Computed values

According to WC, the Ti3MnPd4(110) surface (P4/mmm) (d_slab = 10.9 Å) (remark: doubtful: it includes the strain energy of another functional's geometry) has a surface energy γ of 2.05 J/m². According to HSE12s, the SrFeO2Cl(110) surface (C2/m) (d_slab = 10.8 Å) (remark: not the ground state; doubtful: it includes the strain energy of another functional's geometry) has a surface energy γ of 0.72 J/m².